Relaxed structures from a DFT study of a Si dangling bond (backed by two Si and one O) near the interface of HfO2/SiO2 on Si(001) (model 2)

They can include metastable forms and reference structures, such as a clean host or a free molecule. Learned potentials proposed many of the starting structures, and made any amorphous part.

A reaction's end (FH4Hf33O130Si122, net moment 1 μB), relaxed in HSE06:
290
Lattice="10.8885 0 0 0 10.8885 0 -0.2638 -0.329 39.0348" pbc="T T T"
O 7.902 8.01 0.214
O 2.671 8.11 0.27
O 2.612 2.605 0.375
Si 7.308 1.652 0.637
Si 1.598 6.923 0.6
Si 8.972 9.198 0.571
Si 1.525 1.449 0.743
Si 8.908 3.467 0.732
Si 6.79 6.906 0.687
Si 3.779 9.225 0.745
Si 3.7 3.736 0.805
Si 10.719 8.044 1.744
Si 5.41 2.542 1.859
Si 7.966 5.264 1.922
Si 10.708 2.557 1.952
Si 8.032 10.784 2.042
Si 2.564 5.341 2.065
Si 5.304 8.061 2.073
Si 2.61 10.756 2.054
Si 9.397 6.667 3.205
Si 4.028 1.238 3.318
Si 6.625 3.946 3.327
Si 1.137 3.974 3.326
Si 1.149 9.368 3.267
Si 9.451 1.181 3.385
Si 3.956 6.665 3.4
Si 6.627 9.466 3.391
Si 2.583 2.612 4.621
Si 8.038 8.035 4.619
Si 8.027 2.582 4.658
Si 5.289 5.284 4.725
Si 10.693 5.337 4.672
Si 2.534 8.039 4.659
Si 10.766 10.709 4.724
Si 5.278 10.781 4.76
Si 1.243 1.234 6.009
Si 9.352 3.96 6.032
Si 1.189 6.676 6.024
Si 6.668 6.684 6.011
Si 3.885 9.395 6.047
Si 9.363 9.374 6.047
Si 6.666 1.254 6.058
Si 3.895 3.952 6.054
Si 5.278 2.602 7.39
Si 10.74 2.587 7.361
Si 2.542 5.333 7.402
Si 7.994 5.321 7.385
Si 5.276 8.028 7.374
Si 10.725 8.018 7.39
Si 2.554 10.77 7.402
Si 8.001 10.752 7.4
Si 3.931 1.231 8.739
Si 9.363 1.242 8.74
Si 1.187 3.955 8.742
Si 6.617 3.981 8.742
Si 9.351 6.675 8.741
Si 1.181 9.397 8.735
Si 6.628 9.386 8.75
Si 3.909 6.697 8.77
Si 2.579 2.604 10.076
Si 7.983 2.62 10.084
Si 5.268 5.325 10.121
Si 10.686 5.305 10.086
Si 7.992 8.023 10.11
Si 2.554 8.091 10.128
Si 10.682 10.717 10.081
Si 5.269 10.754 10.098
Si 1.191 1.202 11.341
Si 6.63 1.236 11.425
Si 1.138 6.698 11.403
Si 3.941 3.936 11.477
Si 9.302 3.999 11.474
Si 6.637 6.676 11.488
Si 9.318 9.387 11.497
Si 3.92 9.459 11.524
Si 10.699 2.525 12.643
Si 2.521 5.345 12.709
Si 7.935 -0.109 12.824
Si 2.516 -0.016 12.829
Si 5.321 2.557 12.845
Si 10.673 7.995 12.838
Si 5.316 8.071 12.841
Si 7.944 5.327 12.925
Si 1.121 3.922 13.9
Si 9.37 1.252 14.091
Si 3.89 6.67 14.067
Si 1.196 9.399 14.095
Si 3.839 1.38 14.254
Si 6.632 3.882 14.304
Si 9.288 6.717 14.319
Si 6.583 9.488 14.287
Si 10.488 4.944 15.318
Si 4.878 5.028 15.368
Si 2.749 8.225 15.375
Si 10.549 10.584 15.362
Si 8.319 2.716 15.588
Si 8.227 8.46 15.646
Si 4.857 10.57 15.56
Si 3.531 3.154 15.864
O 9.382 3.91 15.929
O 3.822 9.345 15.886
O 9.45 9.513 15.92
H 2.195 3.274 16.491
O 0.556 5.345 16.55
F 0.325 0.366 16.653
H 5.287 5.555 16.7
O 2.089 7.523 16.683
O 5.221 0.277 17.041
O 8.062 1.898 16.979
O 4.595 2.795 17.096
O 7.614 8.235 17.162
Si 1.231 6.431 17.481
Si 4.962 1.553 18.024
O 0.019 7.214 18.202
Si 7.84 1.319 18.486
O 2.189 5.572 18.475
O 7.887 10.575 18.468
Si 7.666 8.987 18.602
O 6.32 1.746 18.88
O 3.984 7.322 19.025
O 3.72 1.422 19.098
O 4.124 9.863 19.343
O 8.906 1.928 19.523
O 8.887 8.365 19.487
O 6.352 8.543 19.464
Si 10.403 7.772 19.613
Si 3.138 6.095 19.664
Si 4.779 8.476 19.821
Si 3.692 0.256 20.196
O 4.238 5.077 20.229
O 0.619 8.687 20.279
O 10.629 3.724 20.59
O 10.065 6.489 20.596
Si 9.802 2.331 20.833
O 6.842 5.726 20.767
O 2.3 -0.169 20.95
O 2.093 6.482 20.872
O -0.04 1.079 21.075
Si 5.473 5.038 21.275
O 4.678 0.581 21.416
O 4.275 8.296 21.368
O 5.631 3.492 21.675
Hf 8.33 6.642 21.675
Hf 2.036 8.421 21.691
O 7.076 10.416 21.804
Hf 0.34 5.175 21.85
Si 1.132 0.466 21.974
O 8.865 2.401 22.163
O 9.157 8.606 22.319
Si 5.72 0.128 22.522
O 6.868 7.861 22.61
Si 7.723 9.26 22.742
O 0.794 9.922 22.709
O 9.25 5.369 22.792
O 5.127 5.677 22.786
O 1.768 1.489 23.001
O 0.65 7.268 22.969
O 0.069 3.653 23.096
O 2.113 4.951 23.149
O 6.06 1.4 23.487
O 2.976 8.092 23.493
Hf 5.458 3.496 23.611
Hf 4.979 7.668 23.621
O 5.346 9.86 23.616
Hf 9.172 3.281 23.915
Hf 10.494 8.767 24.037
Hf 1.681 3.126 24.156
O 7.998 9.874 24.214
O 7.25 3.923 24.271
O 3.748 2.79 24.35
Hf 2.039 6.494 24.482
O 9.045 7.648 24.957
O -0.072 2.363 25.229
O 3.888 6.518 25.197
Hf 6.715 0.377 25.267
O 8.324 1.809 25.254
O 6.209 7.473 25.268
O 0.714 5.176 25.375
O 0.084 10.185 25.438
O 0.741 7.77 25.609
O 5.292 4.359 25.876
O 9.153 4.442 25.902
Hf 10.042 6.291 26.134
O 5.889 1.951 26.177
O 2.1 3.295 26.169
Hf 9.854 0.794 26.305
Hf 3.991 2.746 26.444
Hf 7.237 3.583 26.407
Hf 7.603 8.541 26.368
O 5.729 10.025 26.442
O 8.249 10.479 26.593
Hf 5.246 6.284 26.777
Hf 0.27 3.664 27.033
O 3.137 8.792 27.232
Hf 1.239 9.388 27.182
O 3.406 0.977 27.291
O 6.917 5.216 27.537
O 9.053 7.555 27.455
O 9.775 2.289 27.691
O 6.378 7.768 27.805
O 0.118 0.032 27.897
O -0.155 5.494 27.88
Hf 4.526 10.129 28.137
O 7.28 2.788 28.32
O 3.917 3.509 28.344
O 3.893 6.206 28.266
O 1.152 2.696 28.55
O 0.799 7.957 28.48
O 6.502 10.127 29.078
Hf 2.948 1.9 29.2
O 2.351 9.998 29.218
Hf 9.964 7.092 29.296
Hf 2.772 7.716 29.292
O 4.644 0.828 29.464
Hf 10.558 1.356 29.464
Hf 7.207 4.479 29.534
Hf 6.643 1.264 29.591
O 4.521 8.605 29.625
O 8.654 0.761 29.68
O 8.909 5.429 29.771
Hf 6.474 8.135 29.832
Hf 4.177 4.793 30.028
O 5.983 6.032 29.987
O 8.601 8.418 30.066
O 5.686 3.197 30.276
O 1.555 1.235 30.506
O 2.756 6.041 30.542
O 2.933 3.28 30.825
O 10.541 10.471 30.824
O 10.536 2.829 31.047
O -0.126 6.414 31.009
O 1.853 8.214 31.114
Hf 1.669 10.181 31.207
Hf 8.559 10.3 31.265
O 7.885 3.778 31.374
O 7.027 1.095 31.53
Hf 9.732 4.696 31.587
O 6.822 9.147 31.671
Hf 1.418 2.717 32.035
O 4.992 4.764 32.146
O 3.405 10.377 32.094
Hf 6.168 2.871 32.329
Hf 1.573 6.519 32.271
O 0.823 4.569 32.5
O 5.353 7.449 32.66
O 1.172 0.749 32.932
O 4.687 1.639 32.875
Si 6.202 8.746 33.129
Si 4.759 6.013 33.188
O 8.873 10.343 33.238
Si 4.221 0.162 33.296
O 9.023 5.361 33.29
O 3.189 6.203 33.39
O 0.584 7.589 33.605
O 5.367 9.986 33.742
O 6.567 3.319 34.2
O 7.415 8.432 34.166
O 1.613 2.625 34.409
Si 1.705 0.933 34.45
O 5.63 5.762 34.512
O 3.195 0.366 34.581
Si 8.554 9.536 34.605
Si 9.251 5.139 34.859
O 10.204 3.813 35.013
Si 0.034 7.643 35.102
Si 6.406 4.537 35.222
O 9.917 8.907 35.233
Si 0.81 3.569 35.544
O 10.032 6.365 35.531
O 0.784 0.404 35.654
O 7.89 4.963 35.7
O 1.628 4.908 35.787
O 7.898 10.396 35.83
O 1.325 7.551 36.117
O 5.489 4.263 36.524
Si 1.918 6.18 36.763
O 0.73 2.665 36.879
Si 0.23 1.127 37.005
O 3.533 6.188 36.952
O 9.52 1.079 37.092
Si 8.332 -0.007 37.303
Si 4.67 5.189 37.557
O 7.107 0.706 38.116
O 1.122 5.905 38.164
O 8.954 9.664 38.197
O 0.836 0.462 38.338
H 9.012 3.527 38.38
O 5.73 6.069 38.4
O 3.916 4.12 38.48
H 4.137 9.498 38.572

A reaction's end (FH3Hf33O130Si122), relaxed in HSE06:
289
Lattice="10.8885 0 0 0 10.8885 0 -0.2638 -0.329 39.0348" pbc="T T T"
O 7.955 7.975 0.216
O 2.733 8.067 0.288
O 2.671 2.572 0.376
Si 1.646 6.892 0.617
Si 9.02 9.168 0.572
Si 1.58 1.42 0.743
Si 7.358 1.622 0.658
Si 8.97 3.431 0.746
Si 6.838 6.875 0.686
Si 3.75 3.708 0.815
Si 3.843 9.182 0.755
Si 10.772 8.018 1.752
Si 5.466 2.516 1.868
Si 8.023 5.233 1.921
Si 10.773 2.523 1.968
Si 2.671 10.722 2.049
Si 2.617 5.306 2.081
Si 5.367 8.025 2.09
Si 8.092 10.75 2.054
Si 9.459 6.63 3.21
Si 4.093 1.198 3.319
Si 6.693 3.91 3.332
Si 1.217 9.334 3.27
Si 9.521 1.139 3.396
Si 1.206 3.934 3.35
Si 4.022 6.623 3.412
Si 6.697 9.426 3.407
Si 2.663 2.568 4.637
Si 8.111 7.995 4.633
Si 8.098 2.545 4.663
Si 5.363 5.243 4.734
Si 10.759 5.305 4.684
Si 2.602 8.003 4.665
Si 10.841 10.669 4.733
Si 5.346 10.746 4.768
Si 1.326 1.185 6.02
Si 9.426 3.918 6.041
Si 1.263 6.64 6.035
Si 6.746 6.636 6.021
Si 6.742 1.216 6.064
Si 3.985 3.903 6.071
Si 9.446 9.33 6.059
Si 3.958 9.353 6.053
Si 10.827 2.546 7.358
Si 5.379 2.563 7.419
Si 2.623 5.286 7.399
Si 8.076 5.279 7.401
Si 5.352 7.981 7.372
Si 10.808 7.981 7.414
Si 2.633 10.721 7.421
Si 8.083 10.715 7.399
Si 4.018 1.185 8.747
Si 9.458 1.199 8.733
Si 1.272 3.91 8.743
Si 6.714 9.335 8.736
Si 6.73 3.937 8.785
Si 3.992 6.639 8.766
Si 9.44 6.624 8.759
Si 1.268 9.352 8.773
Si 2.663 2.561 10.077
Si 8.14 2.587 10.115
Si 5.351 5.287 10.135
Si 10.783 5.253 10.103
Si 2.64 8.007 10.142
Si 8.076 7.982 10.108
Si 5.364 10.696 10.085
Si 10.758 10.69 10.103
Si 1.266 1.186 11.359
Si 6.763 1.172 11.376
Si 1.23 6.619 11.447
Si 4.013 3.897 11.481
Si 6.73 6.638 11.492
Si 9.398 9.338 11.503
Si 4.023 9.375 11.498
Si 9.476 3.942 11.553
Si 2.591 10.772 12.749
Si 0.023 2.522 12.801
Si 5.445 2.493 12.752
Si 2.6 5.269 12.783
Si 10.741 7.94 12.846
Si 8.031 10.742 12.828
Si 8.048 5.292 12.915
Si 5.421 8.034 12.861
Si 3.97 1.249 14.08
Si 9.48 1.197 14.102
Si 4.004 6.621 14.083
Si 1.276 9.346 14.076
Si 1.371 3.85 14.229
Si 6.726 3.81 14.228
Si 9.345 6.689 14.345
Si 6.663 9.482 14.309
Si 4.955 4.888 15.301
Si 3.387 3.11 15.416
Si 10.538 4.932 15.375
Si 2.814 8.162 15.363
Si 10.642 10.526 15.379
Si 8.374 2.668 15.54
Si 4.875 10.54 15.531
Si 8.281 8.461 15.677
O 9.415 3.871 15.893
O 3.879 9.288 15.887
O 9.541 9.469 15.963
O 2.084 7.465 16.635
F 0.452 0.309 16.652
H 5.26 5.242 16.716
O 0.436 5.349 16.715
O 8.05 1.898 16.936
O 5.054 0.397 16.977
O 3.802 2.708 16.981
O 7.582 8.332 17.169
Si 1.185 6.481 17.525
Si 4.648 1.679 17.897
O 0.022 7.362 18.21
Si 7.611 1.46 18.435
O 2.13 5.636 18.538
O 7.58 10.711 18.499
O 6.085 2.058 18.587
Si 7.58 9.102 18.604
O 3.594 1.487 19.14
O 3.902 7.421 19.075
O 8.883 8.593 19.431
O 4.139 9.953 19.393
O 8.645 2.03 19.547
O 6.317 8.544 19.486
Si 10.342 7.901 19.607
Si 3.071 6.184 19.714
Si 4.746 8.544 19.869
Si 3.626 0.326 20.231
O 4.171 5.161 20.263
O 0.565 8.779 20.31
O 10.468 3.797 20.577
O 9.961 6.597 20.56
Si 9.646 2.394 20.806
O 6.774 5.798 20.774
O 2.021 6.574 20.913
O 2.22 -0.114 20.954
O 10.727 1.149 21.002
Si 5.413 5.11 21.294
O 4.243 8.373 21.419
O 4.582 0.67 21.471
O 5.572 3.563 21.683
Hf 8.257 6.712 21.689
Hf 1.955 8.513 21.727
Hf 0.24 5.241 21.826
O 6.986 10.473 21.754
Si 1.011 0.547 21.925
O 8.777 2.443 22.182
O 9.094 8.654 22.266
Si 5.675 0.212 22.526
O 6.813 7.948 22.638
Si 7.681 9.349 22.701
O 0.678 10.022 22.703
O 9.193 5.448 22.794
O 5.076 5.751 22.806
O 1.654 1.589 22.93
O 0.573 7.363 22.983
O -0.009 3.726 23.08
O 2.028 5.026 23.135
O 6.051 1.483 23.472
O 2.919 8.184 23.526
Hf 5.405 3.537 23.619
Hf 4.919 7.724 23.633
O 5.362 9.969 23.672
Hf 9.113 3.325 23.924
Hf 10.384 8.857 24.042
Hf 1.614 3.195 24.131
O 8.069 10.017 24.121
O 3.68 2.82 24.324
O 7.198 3.982 24.277
Hf 1.961 6.563 24.476
O 8.961 7.718 24.981
Hf 6.678 0.396 25.241
O -0.13 2.414 25.214
O 3.819 6.555 25.188
O 8.268 1.858 25.27
O 6.145 7.518 25.287
O 0.655 5.229 25.371
O 0.057 10.246 25.438
O 0.659 7.827 25.618
O 5.222 4.378 25.863
O 9.097 4.484 25.911
O 5.828 1.968 26.144
Hf 9.976 6.34 26.133
O 2.044 3.334 26.15
Hf 9.808 0.835 26.299
Hf 3.926 2.754 26.423
Hf 7.175 3.604 26.4
Hf 7.52 8.564 26.427
O 5.707 10.045 26.452
O 8.212 10.495 26.561
Hf 5.174 6.299 26.768
Hf 0.223 3.707 27.029
O 3.094 8.801 27.235
Hf 1.196 9.422 27.174
O 3.349 0.985 27.274
O 6.845 5.231 27.536
O 8.979 7.564 27.481
O 9.738 2.323 27.69
O 6.294 7.775 27.832
O 0.071 0.061 27.893
O 10.692 5.537 27.873
Hf 4.489 10.134 28.139
O 7.237 2.8 28.309
O 3.874 3.512 28.33
O 3.835 6.213 28.263
O 1.113 2.725 28.541
O 0.749 7.996 28.481
O 6.464 10.128 29.082
Hf 2.901 1.904 29.183
O 2.32 10.03 29.214
Hf 9.924 7.114 29.304
Hf 2.723 7.729 29.286
O 4.61 0.845 29.442
Hf 10.518 1.379 29.457
Hf 7.168 4.494 29.527
Hf 6.609 1.275 29.581
O 4.469 8.617 29.639
O 8.618 0.769 29.664
O 8.871 5.443 29.768
Hf 6.418 8.14 29.863
Hf 4.135 4.796 30.019
O 5.939 6.038 29.993
O 8.553 8.43 30.079
O 5.653 3.206 30.268
O 1.513 1.253 30.499
O 2.721 6.053 30.537
O 2.9 3.285 30.817
O 10.505 10.488 30.818
O 10.499 2.843 31.048
O -0.163 6.428 31.013
O 1.809 8.229 31.107
Hf 1.636 10.198 31.202
Hf 8.527 10.315 31.262
O 7.849 3.795 31.369
O 7.002 1.107 31.519
Hf 9.698 4.708 31.584
O 6.785 9.174 31.68
Hf 1.386 2.729 32.03
O 4.957 4.763 32.144
O 3.377 10.387 32.086
Hf 6.139 2.881 32.322
Hf 1.547 6.528 32.268
O 0.798 4.58 32.494
O 5.351 7.446 32.648
O 1.145 0.758 32.927
O 4.671 1.637 32.874
Si 6.181 8.751 33.138
Si 4.739 6.017 33.182
O 8.855 10.344 33.236
Si 4.196 0.162 33.292
O 9.01 5.36 33.299
O 3.171 6.225 33.381
O 0.576 7.59 33.617
O 5.329 9.978 33.751
O 6.556 3.326 34.189
O 7.396 8.44 34.171
Si 1.683 0.939 34.444
O 1.595 2.63 34.405
O 5.61 5.764 34.506
O 3.171 0.369 34.574
Si 8.547 9.536 34.606
Si 9.242 5.14 34.868
O 10.194 3.816 35.03
Si 0.029 7.64 35.115
Si 6.395 4.542 35.214
O 9.909 8.904 35.233
O 10.023 6.364 35.541
Si 0.803 3.57 35.552
O 0.77 0.405 35.65
O 7.875 4.969 35.699
O 1.629 4.906 35.791
O 7.906 10.394 35.84
O 1.32 7.543 36.131
O 5.485 4.258 36.517
Si 1.926 6.173 36.772
O 0.736 2.662 36.884
Si 0.242 1.122 37.015
O 3.543 6.179 36.96
O 9.534 1.066 37.117
Si 8.354 -0.029 37.316
Si 4.685 5.185 37.564
O 7.131 0.674 38.14
O 1.146 5.888 38.179
O 8.986 9.636 38.195
O 0.87 0.452 38.336
H 9.077 3.486 38.395
O 5.759 6.058 38.4
O 3.947 4.114 38.495
H 4.209 9.437 38.577
